crystal  system  method  remark  result
amorphous In-Ga oxide (In:Ga = 3:1)  O atom (bonded to 4 In at 2.15 to 2.24 Å), defect-free, quenched sample 4  LAK on r2SCAN geometries  such values missed their lab check; a learned potential made the glass  ¹⁷O NMR quadrupolar coupling parameter C_Q 1.87 MHz
amorphous In-Ga oxide (In:Ga = 1:1)  O atom (bonded to 2 In and 2 Ga at 1.86 to 2.37 Å), defect-free, quenched sample 4  HSE06 on r2SCAN geometries  such values missed their lab check; a learned potential made the glass  ¹⁷O NMR quadrupolar coupling parameter C_Q 3.23 MHz
amorphous indium zinc oxide with an atomic In:Zn ratio of 1:5  O atom (bonded to 4 Zn; 2.59 Å from the defect) at interstitial H (charge -1; as H on metal; nearest metals Zn at 1.7 Å, Zn at 1.9 Å, Zn at 2.3 Å, Zn at 2.6 Å and Zn at 3.1 Å)  HSE06 on r2SCAN geometries  such values missed their lab check; a learned potential made the glass; usually not the lowest form at this charge  ¹⁷O NMR quadrupolar coupling parameter C_Q -1.44 MHz
a-InGaZnO4 at a low density of 5.53 g/cm³  O atom (bonded to 2 In and 2 Zn at 1.92 to 2.21 Å), defect-free, quenched sample 7  HSE06 on r2SCAN geometries  such values missed their lab check; a learned potential made the glass  ¹⁷O NMR quadrupolar coupling parameter C_Q -1.01 MHz
amorphous In-Ga-Zn oxide (In:Ga:Zn = 1:3:6)  O atom (bonded to 1 Ga and 3 Zn; 3.36 Å from the defect) at interstitial H (charge -1; as a hydroxyl; nearest metals Zn at 2.5 Å, Ga at 2.5 Å, In at 2.6 Å, Zn at 2.6 Å and Zn at 2.9 Å)  LAK on r2SCAN geometries  such values missed their lab check; a learned potential made the glass; metals trap two of the electrons, and in HSE06 such forms are almost never as stable as charge +1; includes a lasting rearrangement of the glass; the sign means little, as η is near 1  ¹⁷O NMR quadrupolar coupling parameter C_Q 1.69 MHz
amorphous indium zinc oxide with an atomic In:Zn ratio of 1:3  O atom (bonded to 1 In and 3 Zn at 1.97 to 2.14 Å), defect-free, quenched sample 3  r2SCAN  such values missed their lab check; a learned potential made the glass  ¹⁷O NMR quadrupolar coupling parameter C_Q -2.20 MHz; quadrupolar asymmetry 0.57
Ga2O3 in the amorphous state  O atom (bonded to 3 Ga; 3.01 Å from the defect) at an O vacancy holding one H (charge +1; as H on metal; the missing O was bonded to 3 Ga; nearest metals Ga at 1.7 Å, Ga at 1.9 Å, Ga at 2.5 Å, Ga at 3.1 Å and Ga at 3.5 Å)  r2SCAN  such values missed their lab check; a learned potential made the glass  ¹⁷O NMR quadrupolar coupling parameter C_Q 5.60 MHz; quadrupolar asymmetry 0.14
amorphous mixed oxide of indium, gallium and zinc in the atomic proportions 5:1:6  O atom (bonded to 4 In; 2.71 Å from the defect) at an O vacancy holding one H (charge +1; as H on metal; the missing O was bonded to 3 In; nearest metals In at 2.1 Å, In at 2.3 Å, In at 2.6 Å, In at 2.9 Å and In at 3.3 Å)  HSE06 on r2SCAN geometries  such values missed their lab check; a learned potential made the glass  ¹⁷O NMR quadrupolar coupling parameter C_Q 2.63 MHz
amorphous In-Ga-Zn oxide (In:Ga:Zn = 1:4:1)  O atom (bonded to 3 Ga and 1 Zn at 1.87 to 2.46 Å), defect-free, quenched sample 1  HSE06 on r2SCAN geometries  such values missed their lab check; a learned potential made the glass  ¹⁷O NMR quadrupolar coupling parameter C_Q 3.36 MHz
amorphous In-Ga-Zn oxide (In:Ga:Zn = 2:2:1)  O atom (bonded to 2 In and 1 Ga at 1.90 to 2.14 Å), defect-free, quenched sample 8  HSE06 on r2SCAN geometries  such values missed their lab check; a learned potential made the glass  ¹⁷O NMR quadrupolar coupling parameter C_Q 6.43 MHz
amorphous gallium zinc oxide with an atomic Ga:Zn ratio of 1:1  O atom (of a hydroxyl; neighbours Ga at 1.90 Å (which has 4 O), Zn at 2.14 Å (4 O), Zn at 2.33 Å (4 O); H at 0.989 Å; 0.99 Å from the defect) at interstitial H (charge +1; as a hydroxyl; nearest metals Ga at 2.4 Å, Ga at 2.6 Å, Zn at 2.6 Å, Zn at 2.6 Å and Zn at 2.6 Å)  LAK on r2SCAN geometries  such values missed their lab check; a learned potential made the glass; includes a lasting rearrangement of the glass  ¹⁷O NMR quadrupolar coupling parameter C_Q -5.53 MHz; quadrupolar asymmetry 0.10
amorphous indium zinc oxide with an atomic In:Zn ratio of 5:1  O atom (bonded to 3 In and 1 Zn; 2.93 Å from the defect) at an O vacancy holding one H (charge +1; as H on metal; the missing O was bonded to 3 In; nearest metals In at 2.1 Å, In at 2.3 Å, In at 2.5 Å, In at 3.1 Å and In at 3.2 Å)  r2SCAN  such values missed their lab check; a learned potential made the glass  ¹⁷O NMR quadrupolar coupling parameter C_Q 3.85 MHz; quadrupolar asymmetry 0.68
amorphous mixed oxide of indium, gallium and zinc in the atomic proportions 3:2:1  O atom (bonded to 1 In and 2 Ga; 3.28 Å from the defect) at interstitial H (charge +1; as a hydroxyl; nearest metals Zn at 2.4 Å, Ga at 2.5 Å, In at 2.6 Å, In at 2.9 Å and Ga at 3.0 Å)  LAK on r2SCAN geometries  such values missed their lab check; a learned potential made the glass  ¹⁷O NMR quadrupolar coupling parameter C_Q 5.12 MHz
amorphous mixed oxide of indium, gallium and zinc in the atomic proportions 4:1:1  O atom (bonded to 2 In and 2 Zn at 1.93 to 2.20 Å), defect-free, quenched sample 4  LAK on r2SCAN geometries  such values missed their lab check; a learned potential made the glass  ¹⁷O NMR quadrupolar coupling parameter C_Q 2.01 MHz
amorphous mixed oxide of indium, gallium and zinc in the atomic proportions 1:3:2  O atom (bonded to 1 Ga and 2 Zn at 1.83 to 1.95 Å), defect-free, quenched sample 5  r2SCAN with semicore states  such values missed their lab check; a learned potential made the glass  ¹⁷O NMR quadrupolar coupling parameter C_Q 5.27 MHz
amorphous mixed oxide of indium, gallium and zinc in the atomic proportions 1:2:1  O atom (bonded to 1 In, 1 Ga and 1 Zn; 2.81 Å from the defect) at an O vacancy holding one H (charge -1; as H on metal; the missing O was bonded to 1 In, 2 Ga and 1 Zn; nearest metals Zn at 1.8 Å, In at 2.2 Å, Ga at 2.4 Å, Ga at 3.1 Å and Zn at 3.4 Å)  r2SCAN  such values missed their lab check; a learned potential made the glass; it may ionize in a larger cell; metals trap two of the electrons, and in HSE06 such forms are almost never as stable as charge +1  ¹⁷O NMR quadrupolar coupling parameter C_Q 5.17 MHz; quadrupolar asymmetry 0.40
amorphous mixed oxide of indium, gallium and zinc in the atomic proportions 2:1:1  O atom (bonded to 2 In and 2 Zn; 2.56 Å from the defect) at interstitial H (charge -1; as H on metal; nearest metals Zn at 1.7 Å, Zn at 1.8 Å, In at 2.1 Å, In at 3.1 Å and In at 3.3 Å)  LAK on r2SCAN geometries  such values missed their lab check; a learned potential made the glass; usually not the lowest form at this charge  ¹⁷O NMR quadrupolar coupling parameter C_Q -3.19 MHz
amorphous In-Ga-Zn oxide (In:Ga:Zn = 2:1:2)  O atom (bonded to 2 In, 1 Ga and 1 Zn; 3.77 Å from the defect) at an O vacancy (charge 0; the missing O was bonded to 1 In and 2 Ga; nearest metals Ga at 1.2 Å, In at 1.9 Å, Ga at 2.1 Å, Ga at 3.3 Å and Zn at 3.4 Å)  HSE06 on r2SCAN geometries  such values missed their lab check; a learned potential made the glass; it may ionize in a larger cell  ¹⁷O NMR quadrupolar coupling parameter C_Q 3.64 MHz
amorphous In-Ga-Zn oxide (In:Ga:Zn = 3:1:2)  O atom (neighbours Ga at 1.84 Å (which has 4 O), Ga at 2.05 Å (5 O), Zn at 2.07 Å (5 O), In at 2.30 Å (4 O); 2.94 Å from the defect) at interstitial H (charge -1; as H on metal; nearest metals In at 1.7 Å, Ga at 2.9 Å, In at 3.0 Å, In at 3.4 Å and In at 3.4 Å)  LAK on r2SCAN geometries  such values missed their lab check; a learned potential made the glass; usually not the lowest form at this charge  ¹⁷O NMR quadrupolar coupling parameter C_Q -3.04 MHz; quadrupolar asymmetry 0.57
amorphous In-Ga-Zn oxide (In:Ga:Zn = 5:1:3)  O atom (bonded to 3 In; 3.42 Å from the defect) at an O vacancy (charge +2; the missing O was bonded to 2 In and 2 Zn; nearest metals In at 2.4 Å, Zn at 2.5 Å, Zn at 2.5 Å, In at 2.7 Å and Zn at 3.0 Å)  HSE06 on r2SCAN geometries  such values missed their lab check; a learned potential made the glass; the sign means little, as η is near 1  ¹⁷O NMR quadrupolar coupling parameter C_Q 4.32 MHz
amorphous gallium zinc oxide with an atomic Ga:Zn ratio of 5:1  O atom (bonded to 3 Ga at 1.84 to 1.89 Å), defect-free, quenched sample 1  r2SCAN with semicore states  such values missed their lab check; a learned potential made the glass  ¹⁷O NMR quadrupolar coupling parameter C_Q 5.08 MHz
In2O3 in the amorphous state  O atom (bonded to 4 In; 3.76 Å from the defect) at interstitial H (charge -1; as a hydroxyl; nearest metals In at 2.2 Å, In at 2.4 Å, In at 2.5 Å, In at 3.0 Å and In at 3.4 Å)  HSE06 on r2SCAN geometries  such values missed their lab check; a learned potential made the glass; it may ionize in a larger cell; metals trap two of the electrons, and in HSE06 such forms are almost never as stable as charge +1; the sign means little, as η is near 1  ¹⁷O NMR quadrupolar coupling parameter C_Q 2.52 MHz
amorphous In-Ga-Zn oxide (In:Ga:Zn = 1:1:4)  O atom (bonded to 4 Zn at 1.93 to 2.25 Å), defect-free, quenched sample 1  LAK on r2SCAN geometries  such values missed their lab check; a learned potential made the glass  ¹⁷O NMR quadrupolar coupling parameter C_Q 1.80 MHz
amorphous mixed oxide of indium, gallium and zinc in the atomic proportions 4:2:3  O atom (bonded to 3 In and 1 Zn at 1.95 to 2.25 Å), defect-free, quenched sample 2  r2SCAN  such values missed their lab check; a learned potential made the glass  ¹⁷O NMR quadrupolar coupling parameter C_Q 2.67 MHz; quadrupolar asymmetry 0.53